Computed values

According to LAK on r²SCAN geometries, a Zn atom (bonded to 4 O; 2.85 Å from the defect) at interstitial H (charge +1; as a hydroxyl; nearest metals In at 2.6 Å, In at 2.6 Å, In at 2.8 Å, Zn at 2.9 Å and Zn at 3.1 Å) in amorphous ternary oxide containing indium and zinc in a mole ratio of 1 to 1 (remark: such values missed their lab check; a learned potential made the glass) has a ⁶⁷Zn quadrupolar coupling constant C_Q of -15.0 MHz. At the HSE06 on r²SCAN geometries level, a Zn atom (with a share of the trapped electrons; neighbours O at 2.05, 2.07 and 2.12 Å; nearest metal Zn at 2.38 Å; 1.41 Å from the defect) at an O vacancy with one H 4.0 Å away (charge -1; as H on metal; the missing O was bonded to 1 Ga and 2 Zn; the metals nearest to the vacant site are Zn at 1.4 Å, Zn at 1.7 Å, Ga at 2.1 Å, Ga at 3.1 Å and Zn at 3.2 Å) in amorphous Ga-Zn oxide (Ga:Zn = 1:2) (remark: such values missed their lab check; a learned potential made the glass; metals trap two of the electrons, and in HSE06 such forms are almost never as stable as charge +1) shows a ⁶⁷Zn quadrupolar coupling constant C_Q of 15.1 MHz and an asymmetry parameter of the nuclear quadrupole interaction of 0.36. According to LAK on r²SCAN geometries, a Zn atom (bonded to 4 O; to 5 O without the defect; 2.27 Å from the defect) at an O vacancy holding one H (charge +1; as H on metal; the missing O was bonded to 1 Ga and 3 Zn; nearest metals Ga at 1.7 Å, Zn at 2.0 Å, Zn at 2.3 Å, Zn at 2.4 Å and Zn at 3.4 Å) in amorphous ternary oxide containing gallium and zinc in a mole ratio of 1 to 5 (remark: such values missed their lab check; a learned potential made the glass) has a ⁶⁷Zn quadrupolar coupling constant C_Q of -29.6 MHz. According to LAK on r²SCAN geometries, a Zn atom (neighbours O at 1.94, 1.99 and 2.14 Å; H at 1.58 Å; nearest metal Zn at 2.77 Å; 1.58 Å from the defect) at an O vacancy with one H 3.7 Å away (charge -1; as H on metal; the missing O was bonded to 2 In and 2 Zn; the metals nearest to the vacant site are Zn at 1.8 Å, In at 2.0 Å, Zn at 2.3 Å, In at 2.7 Å and In at 3.4 Å) in amorphous In-Ga-Zn oxide (In:Ga:Zn = 5:1:6) (remark: such values missed their lab check; a learned potential made the glass; it may ionize in a larger cell; metals trap two of the electrons, and in HSE06 such forms are almost never as stable as charge +1) has a ⁶⁷Zn quadrupolar coupling constant C_Q of 24.5 MHz and an asymmetry parameter of the nuclear quadrupole interaction of 0.65. At the LAK on r²SCAN geometries level, a Zn atom (bonded to 4 O; 2.67 Å from the defect) at interstitial H (charge -1; as a hydroxyl; nearest metals In at 2.5 Å, In at 2.6 Å, Zn at 2.6 Å, Zn at 2.7 Å and Zn at 2.7 Å) in a-In–Ga–Zn–O with cation ratio In:Ga:Zn = 3:1:2 (remark: such values missed their lab check; a learned potential made the glass; metals trap two of the electrons, and in HSE06 such forms are almost never as stable as charge +1; includes a lasting rearrangement of the glass) shows a ⁶⁷Zn quadrupolar coupling constant C_Q of -21.8 MHz. At the r²SCAN level, a Zn atom (bonded to 4 O; 2.75 Å from the defect) (the higher in coupling of 2 such) at interstitial H (charge +1; as a hydroxyl; nearest metals In at 2.5 Å, Zn at 2.6 Å, In at 2.6 Å, Zn at 2.7 Å and Zn at 2.8 Å) in a-In–Ga–Zn–O with cation ratio In:Ga:Zn = 2:1:3 (remark: such values missed their lab check; a learned potential made the glass) shows a ⁶⁷Zn quadrupolar coupling constant C_Q of 18.8 MHz and an asymmetry parameter of the nuclear quadrupole interaction of 0.35. According to r²SCAN, a Zn atom (neighbours O at 1.93, 1.96, 2.08 and 2.14 Å; nearest metal In at 3.08 Å; 1.91 Å from the defect) at an O vacancy (charge +2; the missing O was bonded to 1 In, 1 Ga and 2 Zn; nearest metals Zn at 1.9 Å, Ga at 2.2 Å, In at 2.6 Å, Zn at 2.7 Å and Zn at 3.0 Å) in a-InGaZnO4 at a low density of 4.75 g/cm³ (remark: such values missed their lab check; a learned potential made the glass; includes a lasting rearrangement of the glass) has a ⁶⁷Zn quadrupolar coupling constant C_Q of -25.3 MHz and an asymmetry parameter of the nuclear quadrupole interaction of 0.41. According to r²SCAN with semicore states, a Zn atom (bonded to 4 O at 1.91 to 2.04 Å) in amorphous Ga-Zn oxide (Ga:Zn = 1:1) (defect-free, quenched sample 6) (remark: such values missed their lab check; a learned potential made the glass) has a ⁶⁷Zn quadrupolar coupling constant C_Q of -17.1 MHz. According to LAK on r²SCAN geometries, a Zn atom (bonded to 4 O; 3.55 Å from the defect) at interstitial H (charge -1; as H on metal; nearest metals Zn at 1.6 Å, Zn at 2.4 Å, In at 2.7 Å, In at 3.3 Å and In at 3.4 Å) in amorphous In-Zn oxide (In:Zn = 2:1) (remark: such values missed their lab check; a learned potential made the glass; usually not the lowest form at this charge; the sign means little, as η is near 1) has a ⁶⁷Zn quadrupolar coupling constant C_Q of 20.5 MHz. According to HSE06 on r²SCAN geometries, a Zn atom (bonded to 3 O; to 4 O without the defect; 1.64 Å from the defect) at an O vacancy (charge 0; the missing O was bonded to 1 In and 2 Zn; nearest metals Zn at 1.6 Å, Zn at 1.6 Å, In at 1.9 Å, Zn at 3.3 Å and Zn at 3.4 Å) in amorphous In-Zn oxide (In:Zn = 1:2) (remark: such values missed their lab check; a learned potential made the glass) has a ⁶⁷Zn quadrupolar coupling constant C_Q of 19.7 MHz. According to LAK on r²SCAN geometries, a Zn atom (bonded to 4 O; 3.19 Å from the defect) at an O vacancy holding one H (charge -1; as H on metal; the missing O was bonded to 1 In and 3 Zn; nearest metals Zn at 1.3 Å, In at 2.0 Å, Zn at 2.1 Å, Zn at 2.3 Å and Zn at 3.1 Å) in amorphous ternary oxide containing indium and zinc in a mole ratio of 1 to 3 (remark: such values missed their lab check; a learned potential made the glass; it may ionize in a larger cell; metals trap two of the electrons, and in HSE06 such forms are almost never as stable as charge +1) has a ⁶⁷Zn quadrupolar coupling constant C_Q of 27.8 MHz. At the r²SCAN with semicore states level, a Zn atom (bonded to 4 O at 1.89 to 2.01 Å) (the lower in coupling of 2 such) in amorphous ternary oxide containing gallium and zinc in a mole ratio of 5 to 1 (melt-quench model no. 5, without defects) (remark: such values missed their lab check; a learned potential made the glass) shows a ⁶⁷Zn quadrupolar coupling constant C_Q of -24.7 MHz. According to LAK on r²SCAN geometries, a Zn atom (bonded to 5 O at 2.03 to 2.24 Å) in a-In–Ga–Zn–O with cation ratio In:Ga:Zn = 1:3:6 (melt-quench model no. 7, without defects) (remark: such values missed their lab check; a learned potential made the glass) has a ⁶⁷Zn quadrupolar coupling constant C_Q of 18.2 MHz. According to r²SCAN, a Zn atom (bonded to 4 O; 3.86 Å from the defect) at interstitial H (charge -1; as H on metal; nearest metals Ga at 1.6 Å, Zn at 1.8 Å, In at 2.5 Å, Zn at 2.7 Å and Ga at 3.1 Å) in a-In–Ga–Zn–O with cation ratio In:Ga:Zn = 4:1:1 (remark: such values missed their lab check; a learned potential made the glass; usually not the lowest form at this charge; includes a lasting rearrangement of the glass; the sign means little, as η is near 1) has a ⁶⁷Zn quadrupolar coupling constant C_Q of 24.8 MHz and an asymmetry parameter of the nuclear quadrupole interaction of 0.99. According to r²SCAN, a Zn atom (bonded to 4 O; 2.51 Å from the defect) at an O vacancy (charge +2; the missing O was bonded to 4 Zn; nearest metals Zn at 1.9 Å, Zn at 2.2 Å, Zn at 2.5 Å, Zn at 2.5 Å and Zn at 3.3 Å) in amorphous ternary oxide containing indium and zinc in a mole ratio of 1 to 5 (remark: such values missed their lab check; a learned potential made the glass) has a ⁶⁷Zn quadrupolar coupling constant C_Q of -16.2 MHz and an asymmetry parameter of the nuclear quadrupole interaction of 0.71. According to HSE06 on r²SCAN geometries, a Zn atom (bonded to 4 O; 2.32 Å from the defect) at interstitial H (charge -1; as H on metal; nearest metals Ga at 1.6 Å, Zn at 2.3 Å, Zn at 2.4 Å, Ga at 2.7 Å and Zn at 3.1 Å) in a-In–Ga–Zn–O with cation ratio In:Ga:Zn = 1:3:2 (remark: such values missed their lab check; a learned potential made the glass; usually not the lowest form at this charge) has a ⁶⁷Zn quadrupolar coupling constant C_Q of 32.6 MHz. At the LAK on r²SCAN geometries level, a Zn atom (bonded to 5 O; 2.35 Å from the defect) at interstitial H (charge -1; as a hydroxyl; nearest metals Zn at 2.2 Å, Zn at 2.4 Å, Zn at 2.5 Å, In at 3.0 Å and In at 3.1 Å) in amorphous In-Ga-Zn oxide (In:Ga:Zn = 3:2:1) (remark: such values missed their lab check; a learned potential made the glass; the structure isn't a minimum in HSE06; it may ionize in a larger cell; metals trap two of the electrons, and in HSE06 such forms are almost never as stable as charge +1) shows a ⁶⁷Zn quadrupolar coupling constant C_Q of 16.2 MHz. According to r²SCAN with semicore states, a Zn atom (bonded to 4 O at 1.98 to 2.11 Å) in a-In–Ga–Zn–O with cation ratio In:Ga:Zn = 2:1:2 (melt-quench model no. 6, without defects) (remark: such values missed their lab check; a learned potential made the glass) has a ⁶⁷Zn quadrupolar coupling constant C_Q of 27.1 MHz. According to HSE06 on r²SCAN geometries, a Zn atom (bonded to 4 O; 2.70 Å from the defect) at an O vacancy holding two H (charge +2; as one H on metal and a hydroxyl; the missing O was bonded to 2 Ga and 1 Zn; nearest metals Zn at 1.7 Å, Ga at 1.8 Å, Ga at 3.1 Å, Ga at 3.3 Å and Ga at 3.3 Å) in amorphous Ga-Zn oxide (Ga:Zn = 2:1) (remark: such values missed their lab check; a learned potential made the glass; includes a lasting rearrangement of the glass; the sign means little, as η is near 1) has a ⁶⁷Zn quadrupolar coupling constant C_Q of 28.0 MHz. At the HSE06 on r²SCAN geometries level, a Zn atom (bonded to 4 O; 3.84 Å from the defect) at an O vacancy with one H 2.0 Å away (charge -1; as H on metal; the missing O was bonded to 1 In and 2 Ga; the metals nearest to the vacant site are Ga at 1.5 Å, In at 1.6 Å, Ga at 2.3 Å, Ga at 3.3 Å and Zn at 3.6 Å) in a-In–Ga–Zn–O with cation ratio In:Ga:Zn = 1:4:1 (remark: such values missed their lab check; a learned potential made the glass; metals trap two of the electrons, and in HSE06 such forms are almost never as stable as charge +1) shows a ⁶⁷Zn quadrupolar coupling constant C_Q of 30.1 MHz. According to HSE06 on r²SCAN geometries, a Zn atom (bonded to 4 O; to 5 O without the defect; 3.60 Å from the defect) at interstitial H (charge -1; as a hydroxyl; nearest metals Ga at 2.3 Å, Ga at 2.4 Å, In at 2.7 Å, In at 2.8 Å and In at 3.0 Å) in amorphous In-Ga-Zn oxide (In:Ga:Zn = 2:3:1) (remark: such values missed their lab check; a learned potential made the glass; metals trap two of the electrons, and in HSE06 such forms are almost never as stable as charge +1; includes a lasting rearrangement of the glass) has a ⁶⁷Zn quadrupolar coupling constant C_Q of 18.8 MHz. At the r²SCAN level, a Zn atom (bonded to 5 O; 2.77 Å from the defect) at interstitial H (charge -1; as a hydroxyl; nearest metals Zn at 2.5 Å, Ga at 2.5 Å, Zn at 2.6 Å, Ga at 2.7 Å and Zn at 2.8 Å) in a-In–Ga–Zn–O with cation ratio In:Ga:Zn = 1:1:2 (remark: such values missed their lab check; a learned potential made the glass; metals trap two of the electrons, and in HSE06 such forms are almost never as stable as charge +1; includes a lasting rearrangement of the glass) shows a ⁶⁷Zn quadrupolar coupling constant C_Q of 22.1 MHz and an asymmetry parameter of the nuclear quadrupole interaction of 0.64. At the LAK on r²SCAN geometries level, a Zn atom (bonded to 4 O; 3.30 Å from the defect) at an O vacancy with one H 2.9 Å away (charge -1; as H on metal; the missing O was bonded to 2 In, 1 Ga and 1 Zn; the metals nearest to the vacant site are Ga at 1.6 Å, In at 1.9 Å, Zn at 2.3 Å, In at 2.3 Å and Zn at 3.0 Å) in a-In–Ga–Zn–O with cation ratio In:Ga:Zn = 2:1:1 (remark: such values missed their lab check; a learned potential made the glass; it may ionize in a larger cell; metals trap two of the electrons, and in HSE06 such forms are almost never as stable as charge +1) shows a ⁶⁷Zn quadrupolar coupling constant C_Q of 19.8 MHz.